Relaxed structures from a DFT study of interstitial H in a stack of amorphous HfO2 and amorphous SiO2 between TiN(001) electrodes with 1.7 more O per nm²

They can include metastable forms and reference structures, such as a clean host or a free molecule. Learned potentials proposed many of the starting structures, and made any amorphous part.

A periodic cell (HHf35N65O122Si24Ti65), relaxed in r2SCAN:
312
Lattice="10.79 0 0 0 10.79 0 -0.2897 2.055 31.5144" pbc="T T T"
N 6.376 0.283 0.045
N 5.527 4.406 0.02
N 0.559 7.713 0.008
N 8.855 9.403 0.034
N 2.237 10.213 0.038
N 3.924 1.933 0.052
N 8.05 2.732 0.104
Ti 3.478 4.004 0.145
N 9.692 5.263 0.074
Ti 0.994 5.681 0.137
Ti 5.109 6.481 0.144
N 7.177 6.869 0.066
Ti 2.637 8.131 0.142
N 4.677 8.54 0.055
Ti 4.306 10.618 0.081
Ti 5.952 2.321 0.167
Ti 6.404 0.253 2.144
N 8.465 0.678 2.099
Ti 10.538 1.088 2.079
N 1.803 1.504 2.083
Ti 3.853 1.895 2.132
N 5.968 2.329 2.13
Ti 8.099 2.738 2.117
N 10.119 3.164 2.086
Ti 1.361 3.528 2.131
N 3.467 3.991 2.12
N 7.622 4.815 2.103
Ti 9.656 5.236 2.124
N 0.968 5.655 2.106
Ti 3.045 6.068 2.123
N 5.133 6.487 2.118
Ti 7.235 6.911 2.118
N 9.275 7.322 2.086
Ti 0.511 7.763 2.136
N 2.624 8.153 2.115
N 6.8 8.976 2.091
Ti 8.865 9.401 2.111
N 0.143 9.816 2.072
Ti 2.197 10.261 2.111
N 4.303 10.636 2.12
Ti 5.588 4.414 2.163
Ti 4.733 8.579 2.152
N 10.527 1.095 4.237
Ti 5.961 2.321 4.219
N 8.037 2.747 4.249
N 1.384 3.576 4.229
Ti 3.455 3.992 4.222
N 5.546 4.408 4.239
N 9.688 5.24 4.226
Ti 0.985 5.662 4.207
N 3.051 6.071 4.248
Ti 5.119 6.486 4.209
N 7.208 6.897 4.242
N 0.559 7.739 4.221
Ti 2.63 8.148 4.227
N 4.722 8.562 4.24
Ti 6.806 8.984 4.229
N 8.868 9.393 4.216
Ti 4.296 10.644 4.242
N 6.383 11.045 4.242
Ti 8.451 0.68 4.293
Ti 1.81 1.505 4.291
N 3.874 1.919 4.261
Ti 10.104 3.157 4.28
Ti 7.625 4.817 4.268
Ti 9.279 7.314 4.259
Ti 0.146 9.819 4.253
N 2.219 10.229 4.258
N 5.95 2.329 6.344
Ti 1.358 3.587 6.341
N 3.453 4 6.327
Ti 5.543 4.413 6.312
Ti 9.68 5.244 6.314
N 0.972 5.663 6.345
N 5.134 6.485 6.321
Ti 0.566 7.741 6.313
N 2.647 8.15 6.329
Ti 4.735 8.555 6.32
Ti 8.878 9.381 6.32
Ti 6.379 11.032 6.341
N 8.447 0.673 6.371
Ti 10.525 1.083 6.374
N 1.796 1.509 6.378
Ti 3.871 1.929 6.424
Ti 8.015 2.761 6.397
N 10.091 3.164 6.383
N 7.612 4.822 6.359
Ti 3.075 6.079 6.394
Ti 7.189 6.889 6.388
N 9.281 7.312 6.369
N 6.804 8.975 6.38
N 0.148 9.809 6.367
Ti 2.218 10.219 6.416
N 4.301 10.632 6.364
Ti 8.404 0.632 8.423
Ti 1.746 1.578 8.432
Ti 5.92 2.339 8.425
Ti 10.098 3.228 8.424
Ti 3.441 4.018 8.371
N 5.517 4.413 8.373
Ti 7.595 4.792 8.434
N 9.689 5.237 8.411
Ti 0.919 5.688 8.429
Ti 5.155 6.498 8.397
N 0.573 7.734 8.425
Ti 2.663 8.12 8.393
N 4.761 8.568 8.399
N 8.883 9.38 8.402
Ti 0.101 9.733 8.439
Ti 4.381 10.563 8.375
N 3.846 1.908 8.549
N 1.344 3.619 8.466
N 3.064 6.067 8.524
N 7.223 6.898 8.54
Ti 9.337 7.3 8.451
Ti 6.837 9.026 8.505
N 6.364 11.039 8.468
N 10.521 1.089 8.574
N 8.007 2.745 8.608
N 2.263 10.212 8.707
O 2.899 8.041 10.437
O 8.492 0.692 10.486
O 5.825 2.464 10.504
O 7.572 4.785 10.504
O 5.188 6.45 10.541
O 9.236 7.124 10.548
O 0.158 9.839 10.458
O 1.651 1.897 10.585
O 3.114 4.001 10.618
O 1.02 5.808 10.582
O 7.149 8.917 10.607
Hf 3.853 2.084 10.672
O 10.06 3.052 10.661
Hf 3.259 6.09 10.675
Hf 7.172 6.811 10.711
Hf 7.773 2.808 10.868
Hf 2.177 9.78 10.887
Hf 10.571 0.975 10.971
O 3.983 10.822 11.213
Hf 0.989 3.921 11.345
Hf 10.475 7.085 12.04
Hf 7.928 10.142 12.005
O 1.383 8.152 12.409
O 1.325 11.003 12.382
O 6.84 1.132 12.527
O 10.52 5.071 12.646
O 9.503 1.105 12.702
O 2.698 5.545 12.682
O 3.841 2.079 12.801
O 8.015 3.497 12.836
O 7.147 6.672 12.849
O 9.389 8.864 12.765
O 6.16 9.493 12.944
O 5.124 4.395 13.069
Hf 4.97 11.14 13.143
O 1.435 3.093 13.322
Hf 6.835 4.834 13.78
O 4.187 7.783 13.83
Hf 3.395 3.909 13.861
Hf 2.354 7.211 13.856
Hf 1.818 1.044 14.035
Hf 8.15 1.796 14.052
O 10.351 7.02 14.221
Hf 6.146 7.922 14.208
O 3.345 10.433 14.273
O 8.221 10.459 14.43
Hf 10.548 4.885 14.645
Hf 9.794 9.05 14.772
O 0.263 10.923 15.02
O 5.798 11.658 14.983
O 9.723 3.004 15.078
O 1.695 5.567 15.066
O 3.256 2.193 15.177
O 6.754 3.239 15.165
O 6.031 6.159 15.195
O 1.7 8.463 15.383
O 8.502 5.229 15.489
O 7.997 8.179 15.494
O 4.206 4.286 15.75
O 5.494 9.132 15.804
H 2.12 2.498 15.994
Hf 3.496 9.336 16.091
O 8.209 1.508 16.202
Hf 5.025 2.322 16.268
Hf 7.092 10.397 16.263
O 3.461 7.114 16.477
Hf 10.253 1.216 16.587
O 1.27 2.421 16.567
O 10.308 8.001 16.709
Hf 8.156 3.552 16.755
O -0.154 5.46 16.798
Hf 4.965 5.772 16.837
Hf 1.378 6.885 16.814
Hf 8.643 6.762 16.925
O 9.194 10.212 16.955
O 3.089 10.994 17.012
O 6.179 3.919 17.514
O 6.09 11.703 17.549
O 6.694 6.818 17.66
O 9.801 2.824 17.777
O 6.971 9.409 18.144
O 0.499 11.135 18.148
O 4.048 2.606 18.157
O 1.466 8.493 18.226
Hf 2.239 1.603 18.258
O 8.619 5.01 18.275
Hf 10.299 9.282 18.418
Hf 0.049 4.319 18.599
O 1.633 5.758 18.567
O 4.126 9.047 18.593
O 4.448 6.268 18.744
O 9.114 7.507 18.982
Hf 5.734 7.967 19.049
O 7.538 2.142 19.254
O 1.437 3.146 19.276
Hf 5.82 3.085 19.324
Hf 7.033 11.017 19.365
Hf 2.517 9.151 19.787
O 9.001 10.359 19.941
O 2.703 11.313 20.019
Hf 2.932 5.698 20.088
Hf 8.398 5.963 20.129
O 5.307 12.008 20.151
O 0.442 9.329 20.404
O 10.145 4.821 20.538
O 7.03 4.344 20.563
O 4.576 4.491 20.608
O 6.287 6.694 20.612
O 6.335 9.388 20.631
O 3.043 7.543 20.721
Si 3.954 11.689 20.985
Si 10.005 10.057 21.21
Si 5.869 5.253 21.279
O 1.711 5.155 21.571
O 4.174 10.23 21.683
O 3.795 2.147 21.99
Si 0.285 4.555 21.951
O 8.389 6.266 22.049
O 10.562 11.354 21.953
Si 5.728 9.799 22.071
O 0.379 2.99 22.304
O 9.289 9.087 22.291
O 6.534 11.136 22.535
O 5.73 5.198 22.868
Si 0.447 1.564 23.021
O 10.349 5.201 23.243
O 5.678 8.717 23.251
O 1.983 11.903 23.329
O 6.554 2.801 23.52
Si 8.913 5.909 23.524
Si 3.373 1.891 23.567
O 0.655 8.482 23.61
Si 9.828 8.662 23.779
Si 6.23 12.045 23.874
O 3.208 9.193 24.025
Si 6.396 4.323 24.084
O 4.629 11.848 24.176
O 7.859 4.971 24.334
O 9.131 7.309 24.295
O 3.18 3.187 24.497
Si 4.633 8.559 24.485
O 10.51 12.227 24.453
Si 1.775 8.896 24.715
O 4.343 7.002 24.807
O 9.56 9.827 24.854
O 7.111 11.482 25.057
O 5.4 4.282 25.362
O 1.265 10.231 25.45
Si -0.202 10.933 25.458
Si 3.858 3.933 25.793
O 1.968 7.673 25.763
O 5.147 9.199 25.876
O 2.966 5.246 26.082
Si 3.299 6.798 26.06
Si 7.174 11.583 26.687
O 10.271 11.358 26.945
O 7.886 2.211 26.965
O 3.785 3.144 27.182
O 7.882 10.207 27.155
O 5.636 11.733 27.19
O 4.01 7.382 27.401
Si 4.927 8.733 27.446
O 8.216 4.811 27.585
O 8.675 7.498 27.61
O 1.716 12.459 27.628
O 10.192 3.021 27.824
Si 8.591 3.272 27.982
Si 0.137 12.38 28.031
Si 7.918 8.882 28.121
O 6.326 8.475 28.161
O 4.168 9.903 28.289
Si 2.837 2.561 28.382
Si 8.536 6.123 28.529
Si 5.008 11.284 28.617
O 3.934 12.397 29.213
O 2.088 3.526 29.407
O 9.8 5.639 29.44
O 8.095 2.914 29.471
O 8.68 9.287 29.477
O -0.072 11.808 29.497
O 7.336 6.497 29.554
O 6.247 11.06 29.58
Ti 8.144 2.761 31.293
Ti 1.605 3.572 31.284
Ti 9.882 5.264 31.269
Ti 8.951 9.346 31.295
Ti -0.141 11.843 31.345
Ti 7.284 6.839 31.367
Ti 6.499 11.056 31.447
N 10.265 3.18 31.509
N 1.125 5.635 31.507
N 2.761 8.124 31.489

A periodic cell (HHf35N65O122Si24Ti65), relaxed in r2SCAN:
312
Lattice="10.79 0 0 0 10.79 0 -0.2897 2.055 31.5144" pbc="T T T"
N 6.375 0.293 0.043
N 3.923 1.944 0.047
N 5.527 4.417 0.017
N 0.559 7.723 0.006
N 8.853 9.413 0.033
N 2.236 10.225 0.036
N 8.049 2.741 0.102
Ti 3.477 4.016 0.141
N 9.692 5.273 0.071
Ti 0.994 5.693 0.134
Ti 5.109 6.492 0.141
N 7.177 6.879 0.063
Ti 2.636 8.142 0.14
N 4.677 8.551 0.053
Ti 4.305 10.629 0.078
Ti 5.951 2.331 0.164
Ti 6.403 0.265 2.141
N 8.464 0.69 2.097
Ti 10.538 1.1 2.076
N 1.802 1.516 2.08
Ti 3.853 1.907 2.128
N 5.968 2.34 2.126
Ti 8.098 2.749 2.114
N 10.118 3.176 2.083
Ti 1.361 3.539 2.127
N 3.466 4.003 2.117
N 7.621 4.826 2.1
Ti 9.656 5.247 2.121
N 0.968 5.666 2.103
Ti 3.045 6.079 2.12
N 5.132 6.499 2.115
Ti 7.234 6.922 2.114
N 9.274 7.333 2.083
Ti 0.51 7.774 2.133
N 2.624 8.165 2.112
Ti 4.733 8.591 2.149
N 6.8 8.987 2.088
Ti 8.864 9.412 2.108
N 0.142 9.828 2.07
Ti 2.197 10.273 2.108
N 4.302 10.648 2.117
Ti 5.587 4.426 2.16
N 10.527 1.108 4.234
Ti 5.96 2.334 4.215
N 8.037 2.759 4.246
N 1.383 3.588 4.227
Ti 3.455 4.004 4.218
N 5.546 4.421 4.236
N 9.688 5.252 4.223
Ti 0.984 5.675 4.205
N 3.05 6.084 4.245
Ti 5.119 6.499 4.205
N 7.208 6.909 4.237
N 0.559 7.752 4.218
Ti 2.63 8.16 4.223
N 4.721 8.575 4.236
Ti 6.806 8.997 4.226
N 8.867 9.406 4.213
Ti 0.146 9.831 4.25
Ti 4.296 10.657 4.239
N 6.383 11.058 4.239
Ti 8.451 0.693 4.29
Ti 1.81 1.517 4.29
N 3.873 1.932 4.258
Ti 10.104 3.169 4.277
Ti 7.625 4.829 4.265
Ti 9.278 7.327 4.256
N 2.218 10.242 4.255
N 5.95 2.342 6.34
Ti 1.359 3.6 6.34
N 3.452 4.014 6.324
Ti 5.542 4.426 6.308
Ti 9.68 5.257 6.31
N 0.971 5.677 6.341
N 5.133 6.499 6.316
Ti 0.566 7.755 6.31
N 2.646 8.165 6.327
Ti 4.734 8.569 6.315
Ti 8.879 9.396 6.318
Ti 6.38 11.046 6.338
N 8.447 0.686 6.369
Ti 10.524 1.096 6.371
N 1.796 1.523 6.376
Ti 3.871 1.944 6.422
Ti 8.015 2.773 6.394
N 10.091 3.177 6.38
N 7.612 4.834 6.355
Ti 3.075 6.093 6.391
Ti 7.189 6.903 6.383
N 9.282 7.325 6.364
N 6.804 8.989 6.375
N 0.148 9.822 6.364
Ti 2.218 10.233 6.412
N 4.301 10.647 6.361
Ti 8.405 0.645 8.422
Ti 1.748 1.587 8.431
Ti 5.919 2.352 8.421
Ti 10.099 3.24 8.421
Ti 3.44 4.031 8.367
N 5.517 4.428 8.369
Ti 7.595 4.805 8.429
N 9.69 5.25 8.406
Ti 0.918 5.704 8.421
Ti 5.156 6.513 8.389
Ti 9.336 7.316 8.443
N 0.573 7.749 8.424
Ti 2.663 8.145 8.393
N 4.761 8.583 8.393
N 8.883 9.394 8.399
Ti 0.105 9.749 8.437
Ti 4.377 10.58 8.369
N 1.344 3.633 8.468
N 3.063 6.085 8.514
N 7.223 6.911 8.532
Ti 6.834 9.04 8.5
N 6.363 11.053 8.464
N 10.52 1.102 8.571
N 3.846 1.924 8.551
N 8.007 2.757 8.604
N 2.263 10.23 8.712
O 2.907 8.071 10.436
O 8.491 0.702 10.488
O 5.825 2.477 10.497
O 7.571 4.799 10.501
O 5.189 6.47 10.534
O 9.235 7.135 10.531
O 0.162 9.858 10.462
O 1.654 1.907 10.589
O 3.112 4.02 10.622
O 1.025 5.826 10.581
O 7.142 8.929 10.597
Hf 3.853 2.104 10.678
O 10.062 3.06 10.658
Hf 3.261 6.114 10.655
Hf 7.172 6.825 10.703
Hf 7.77 2.819 10.861
Hf 2.168 9.802 10.915
Hf 10.567 0.987 10.978
O 3.969 10.852 11.234
Hf 0.99 3.929 11.335
Hf 10.487 7.093 12.008
Hf 7.912 10.144 12.003
O 1.383 8.194 12.388
O 1.307 11.051 12.412
O 6.837 1.136 12.525
O 10.52 5.078 12.623
O 9.505 1.103 12.708
O 2.738 5.591 12.673
O 9.374 8.852 12.745
O 3.9 2.144 12.806
O 8.024 3.496 12.82
O 7.163 6.705 12.841
O 6.127 9.5 12.927
O 5.161 4.46 13.051
Hf 4.96 11.167 13.146
O 1.449 3.135 13.341
Hf 3.437 3.965 13.831
Hf 6.882 4.867 13.764
Hf 2.322 7.235 13.847
O 4.149 7.866 13.944
Hf 8.154 1.792 14.044
Hf 1.739 1.054 14.107
O 10.434 7.026 14.187
Hf 6.158 7.944 14.217
O 3.306 10.48 14.258
O 8.196 10.438 14.423
Hf 10.608 4.87 14.62
Hf 9.788 9.026 14.748
O 0.185 10.826 14.993
O 5.809 11.673 14.987
O 9.736 3.025 15.053
O 6.796 3.262 15.145
O 1.747 5.566 15.052
O 3.314 2.196 15.166
O 6.032 6.169 15.179
O 1.708 8.446 15.398
O 8.543 5.259 15.457
O 8.008 8.149 15.48
O 4.241 4.28 15.736
H 2.559 2.421 15.829
O 5.544 9.148 15.807
Hf 3.535 9.295 16.008
O 8.235 1.512 16.177
Hf 5.147 2.348 16.284
Hf 7.125 10.408 16.29
O 1.304 2.128 16.399
O 3.486 7.115 16.525
Hf 10.278 1.169 16.607
Hf 8.236 3.573 16.705
O 10.315 7.982 16.711
O -0.105 5.42 16.78
Hf 4.984 5.769 16.841
Hf 1.401 6.88 16.832
Hf 8.647 6.762 16.93
O 9.167 10.188 17.003
O 3.158 10.9 17.007
O 6.245 3.883 17.509
O 6.7 6.808 17.648
O 6.154 11.736 17.571
O 9.837 2.814 17.753
Hf 2.255 1.54 18.15
O 4.08 2.577 18.103
O 6.955 9.398 18.16
O 0.504 11.078 18.168
O 8.644 5.001 18.257
O 1.463 8.454 18.261
Hf 10.304 9.248 18.442
Hf 0.072 4.316 18.6
O 1.64 5.757 18.588
O 4.143 9.009 18.681
O 4.474 6.222 18.758
O 9.107 7.484 18.989
Hf 5.749 7.944 19.071
O 1.478 3.12 19.152
Hf 5.854 3.038 19.32
O 7.568 2.093 19.355
Hf 7.05 10.98 19.409
Hf 2.52 9.113 19.822
O 9.003 10.314 19.969
O 2.691 11.287 19.98
Hf 2.953 5.66 20.096
Hf 8.411 5.931 20.136
O 5.294 11.976 20.14
O 0.434 9.276 20.435
O 10.159 4.789 20.541
O 7.053 4.319 20.558
O 4.601 4.441 20.606
O 6.308 6.662 20.619
O 6.34 9.355 20.657
O 3.034 7.489 20.755
Si 3.928 11.665 20.956
Si 10.004 10.01 21.238
Si 5.884 5.217 21.275
O 1.73 5.072 21.564
O 4.152 10.207 21.671
O 3.764 2.115 21.973
Si 0.292 4.514 21.955
O 10.566 11.305 21.977
O 8.415 6.24 22.053
Si 5.705 9.784 22.078
O 0.351 2.946 22.305
O 9.275 9.053 22.322
O 6.517 11.12 22.53
O 5.743 5.182 22.865
Si 0.434 1.53 23.038
O 10.37 5.176 23.248
O 5.661 8.711 23.265
O 1.971 11.889 23.358
O 6.547 2.783 23.509
Si 8.93 5.876 23.53
Si 3.365 1.878 23.557
O 0.648 8.46 23.632
Si 9.82 8.63 23.806
Si 6.219 12.03 23.868
O 3.196 9.182 24.042
Si 6.401 4.303 24.081
O 4.619 11.836 24.169
O 7.872 4.933 24.33
O 9.136 7.268 24.317
O 3.187 3.185 24.478
Si 4.621 8.55 24.5
O 10.488 12.195 24.466
Si 1.766 8.879 24.736
O 4.34 6.992 24.821
O 9.548 9.791 24.884
O 7.1 11.473 25.055
O 5.405 4.268 25.359
O 1.252 10.21 25.473
Si -0.217 10.908 25.477
Si 3.861 3.919 25.782
O 1.966 7.657 25.784
O 5.137 9.191 25.89
O 2.971 5.231 26.087
Si 3.299 6.784 26.075
Si 7.161 11.58 26.684
O 7.87 2.211 26.963
O 10.258 11.345 26.961
O 3.782 3.125 27.169
O 7.87 10.206 27.156
O 5.623 11.726 27.187
O 4.01 7.369 27.417
Si 4.921 8.725 27.459
O 8.211 4.814 27.582
O 8.67 7.501 27.609
O 1.706 12.457 27.626
O 10.182 3.019 27.813
Si 8.582 3.272 27.976
Si 0.128 12.38 28.031
Si 7.913 8.884 28.123
O 6.322 8.475 28.173
O 4.162 9.896 28.302
Si 2.833 2.557 28.374
Si 8.533 6.124 28.525
Si 5 11.281 28.618
O 3.926 12.396 29.211
O 2.089 3.529 29.398
O 9.798 5.643 29.436
O 8.092 2.919 29.468
O 8.68 9.293 29.474
O -0.077 11.819 29.502
O 7.335 6.499 29.553
O 6.244 11.068 29.578
Ti 8.142 2.772 31.29
Ti 1.606 3.582 31.274
Ti 9.882 5.273 31.266
Ti 8.951 9.356 31.292
Ti -0.142 11.854 31.347
Ti 7.284 6.849 31.363
Ti 6.499 11.067 31.444
N 10.264 3.191 31.507
N 1.125 5.645 31.503
N 2.76 8.136 31.486

A periodic cell (HHf35N65O122Si24Ti65), relaxed in r2SCAN:
312
Lattice="10.79 0 0 0 10.79 0 -0.2897 2.055 31.5144" pbc="T T T"
N 6.387 0.284 0.042
N 3.935 1.935 0.047
N 5.539 4.408 0.018
N 0.57 7.714 0.008
N 8.864 9.404 0.034
N 2.249 10.215 0.039
N 8.061 2.733 0.1
Ti 3.489 4.006 0.142
N 9.704 5.266 0.071
Ti 1.006 5.684 0.136
Ti 5.12 6.484 0.143
N 7.189 6.871 0.064
Ti 2.648 8.133 0.142
N 4.688 8.542 0.055
Ti 4.316 10.62 0.081
Ti 5.964 2.322 0.163
Ti 6.417 0.255 2.141
N 8.477 0.68 2.097
Ti 10.55 1.092 2.079
N 1.815 1.507 2.08
Ti 3.866 1.899 2.129
N 5.981 2.331 2.125
Ti 8.111 2.741 2.113
N 10.131 3.167 2.083
Ti 1.374 3.531 2.128
N 3.479 3.994 2.117
N 7.634 4.817 2.1
Ti 9.669 5.239 2.122
N 0.98 5.657 2.105
Ti 3.057 6.07 2.122
N 5.145 6.49 2.117
Ti 7.247 6.914 2.115
N 9.287 7.324 2.085
Ti 0.522 7.764 2.135
N 2.636 8.155 2.115
N 6.812 8.978 2.089
Ti 8.877 9.402 2.109
N 0.155 9.818 2.072
Ti 2.21 10.263 2.111
N 4.315 10.638 2.118
Ti 5.6 4.417 2.16
Ti 4.745 8.581 2.151
N 10.541 1.098 4.234
Ti 5.977 2.324 4.216
N 8.051 2.75 4.245
N 1.397 3.579 4.227
Ti 3.469 3.996 4.218
N 5.56 4.411 4.236
N 9.702 5.243 4.224
Ti 0.998 5.666 4.207
N 3.064 6.075 4.248
Ti 5.132 6.49 4.207
N 7.222 6.9 4.239
N 0.573 7.742 4.221
Ti 2.644 8.15 4.227
N 4.735 8.565 4.238
Ti 6.819 8.987 4.228
N 8.881 9.396 4.215
Ti 0.16 9.821 4.248
Ti 4.31 10.646 4.238
N 6.397 11.048 4.238
Ti 8.466 0.683 4.291
Ti 1.823 1.508 4.288
N 3.888 1.923 4.254
Ti 10.117 3.16 4.276
Ti 7.638 4.82 4.266
Ti 9.292 7.317 4.259
N 2.232 10.232 4.257
N 5.967 2.332 6.335
Ti 1.375 3.589 6.34
N 3.468 4.004 6.322
Ti 5.557 4.417 6.308
Ti 9.697 5.248 6.313
N 0.986 5.667 6.345
N 5.147 6.489 6.319
Ti 0.581 7.745 6.315
N 2.66 8.155 6.335
Ti 4.747 8.559 6.319
Ti 8.896 9.386 6.32
Ti 6.395 11.035 6.337
N 8.464 0.677 6.368
Ti 10.542 1.085 6.368
N 1.812 1.512 6.374
Ti 3.888 1.932 6.413
Ti 8.033 2.763 6.394
N 10.108 3.167 6.382
N 7.628 4.825 6.356
Ti 3.087 6.083 6.397
Ti 7.203 6.893 6.386
N 9.297 7.316 6.366
N 6.818 8.979 6.376
N 0.164 9.812 6.369
Ti 2.233 10.222 6.412
N 4.317 10.636 6.36
Ti 8.433 0.635 8.421
Ti 1.758 1.57 8.427
Ti 5.948 2.341 8.413
Ti 10.119 3.225 8.425
Ti 3.456 4.022 8.365
N 5.534 4.417 8.367
Ti 7.613 4.794 8.429
N 9.706 5.239 8.408
Ti 0.932 5.689 8.427
Ti 5.164 6.502 8.394
Ti 9.353 7.31 8.441
N 0.586 7.74 8.429
Ti 2.673 8.138 8.405
N 4.773 8.572 8.399
N 8.9 9.385 8.403
Ti 0.126 9.747 8.447
Ti 4.39 10.567 8.371
N 3.868 1.913 8.52
N 1.362 3.618 8.466
N 3.075 6.075 8.527
N 7.236 6.9 8.532
Ti 6.847 9.032 8.494
N 6.382 11.043 8.462
N 10.539 1.093 8.563
N 8.03 2.747 8.607
N 2.28 10.221 8.718
O 8.529 0.691 10.488
O 5.857 2.466 10.473
O 7.591 4.789 10.503
O 5.194 6.46 10.542
O 9.244 7.129 10.53
O 2.897 8.057 10.458
O 0.191 9.864 10.476
O 1.684 1.87 10.59
Hf 3.882 2.079 10.639
O 3.134 4.001 10.604
O 1.03 5.803 10.585
O 7.147 8.918 10.591
O 10.098 3.045 10.674
Hf 3.265 6.097 10.665
Hf 7.177 6.81 10.693
Hf 7.795 2.806 10.864
Hf 2.186 9.799 10.948
Hf 10.596 0.983 11.041
O 4 10.825 11.206
Hf 1.037 3.905 11.357
Hf 10.485 7.062 12.006
Hf 7.922 10.139 11.975
O 1.379 8.127 12.432
O 6.855 1.131 12.492
O 1.331 11.031 12.469
O 10.55 5.052 12.642
O 9.498 1.131 12.732
O 3.998 2.134 12.713
O 2.692 5.507 12.687
O 9.399 8.882 12.718
O 8.013 3.507 12.832
O 7.166 6.703 12.844
O 6.158 9.5 12.939
O 5.146 4.476 13.022
Hf 4.972 11.165 13.14
O 1.518 3.033 13.315
Hf 3.464 3.841 13.814
Hf 6.846 4.866 13.758
Hf 2.34 7.147 13.861
O 4.148 7.813 13.898
Hf 8.099 1.798 14.049
Hf 1.813 1.048 14.188
O 10.261 7.016 14.184
Hf 6.141 7.931 14.2
O 3.344 10.405 14.22
O 8.251 10.459 14.454
Hf 10.451 4.961 14.634
Hf 9.791 9.048 14.712
O 5.903 11.646 14.947
O 3.461 2.101 15.064
O 9.688 3.052 15.078
O 6.739 3.273 15.142
O 1.594 5.569 15.1
O 0.194 10.843 15.067
O 5.996 6.168 15.179
O 1.645 8.429 15.348
O 8.46 5.278 15.506
O 7.973 8.2 15.5
O 4.153 4.288 15.736
O 5.492 9.121 15.799
Hf 3.487 9.271 15.972
H 1.406 3.095 16.114
O 8.165 1.538 16.203
Hf 5.071 2.316 16.224
O 1.286 2.152 16.274
Hf 7.085 10.372 16.262
O 3.414 7.105 16.474
Hf 10.164 1.18 16.601
Hf 8.156 3.579 16.744
O 10.268 8.062 16.718
O 10.579 5.506 16.837
Hf 4.936 5.762 16.818
Hf 1.329 6.924 16.837
O 3.023 10.893 16.92
Hf 8.602 6.805 16.956
O 9.078 10.268 17.123
O 6.165 3.93 17.495
O 6.065 11.659 17.536
O 9.845 2.868 17.713
O 6.657 6.805 17.66
Hf 2.279 1.537 18.144
O 4.066 2.548 18.11
O 0.484 11.139 18.133
O 6.913 9.364 18.156
O 8.581 5.007 18.299
O 1.436 8.497 18.268
Hf 10.281 9.301 18.463
Hf -0.005 4.384 18.625
O 1.575 5.802 18.604
O 4.405 6.255 18.728
O 4.101 9.048 18.654
O 1.443 3.154 19.002
O 9.093 7.498 19.006
Hf 5.693 7.953 19.062
O 7.539 2.126 19.197
Hf 5.825 3.067 19.292
Hf 7.025 10.989 19.341
Hf 2.504 9.149 19.824
O 8.974 10.346 19.982
O 2.705 11.343 19.956
Hf 2.914 5.704 20.086
Hf 8.351 5.961 20.153
O 5.316 12.006 20.15
O 0.424 9.348 20.444
O 7.008 4.311 20.574
O 4.548 4.466 20.586
O 10.097 4.798 20.572
O 6.259 6.658 20.613
O 6.313 9.373 20.634
O 3.024 7.53 20.755
Si 3.941 11.699 20.953
Si 5.835 5.214 21.277
Si 9.973 10.049 21.252
O 1.679 5.106 21.542
O 4.134 10.23 21.65
O 3.766 2.137 21.978
Si 0.252 4.541 21.97
O 10.506 11.35 22.001
O 8.365 6.265 22.07
Si 5.689 9.794 22.061
O 0.35 2.976 22.323
O 9.265 9.064 22.322
O 6.498 11.123 22.534
O 5.697 5.171 22.865
Si 0.419 1.556 23.053
O 5.637 8.71 23.238
O 10.331 5.201 23.263
O 1.958 11.891 23.329
O 6.533 2.785 23.518
Si 8.889 5.901 23.543
Si 3.349 1.881 23.559
O 0.632 8.46 23.635
Si 9.807 8.646 23.81
Si 6.205 12.031 23.873
O 3.183 9.181 24.026
Si 6.372 4.305 24.084
O 4.602 11.836 24.17
O 7.832 4.956 24.338
O 9.106 7.295 24.326
O 3.158 3.178 24.489
Si 4.608 8.548 24.484
O 10.501 12.226 24.494
Si 1.757 8.882 24.732
O 4.324 6.991 24.807
O 9.546 9.82 24.875
O 7.091 11.472 25.055
O 5.379 4.267 25.361
O 1.254 10.22 25.463
Si -0.213 10.921 25.485
Si 3.837 3.918 25.789
O 1.96 7.665 25.782
O 5.13 9.188 25.873
O 2.951 5.234 26.083
Si 3.29 6.785 26.069
Si 7.165 11.577 26.685
O 7.879 2.206 26.96
O 10.263 11.334 26.975
O 3.774 3.128 27.176
O 7.873 10.201 27.151
O 5.627 11.726 27.189
O 4.011 7.366 27.405
Si 4.925 8.722 27.446
O 8.22 4.808 27.582
O 8.679 7.495 27.607
O 1.711 12.446 27.631
O 10.19 3.011 27.814
Si 8.59 3.266 27.977
Si 0.134 12.373 28.041
Si 7.918 8.877 28.118
O 6.327 8.465 28.153
O 4.169 9.891 28.293
Si 2.833 2.549 28.383
Si 8.543 6.119 28.526
Si 5.007 11.274 28.619
O 3.932 12.388 29.213
O 2.089 3.519 29.405
O 9.807 5.637 29.436
O 8.1 2.909 29.467
O 8.683 9.287 29.471
O -0.069 11.812 29.51
O 7.344 6.497 29.552
O 6.25 11.055 29.577
Ti 8.155 2.763 31.291
Ti 1.614 3.574 31.284
Ti 9.893 5.264 31.267
Ti 8.961 9.347 31.29
Ti 7.295 6.841 31.365
Ti 6.51 11.058 31.445
Ti -0.13 11.845 31.357
N 10.275 3.184 31.508
N 1.137 5.637 31.504
N 2.772 8.127 31.487
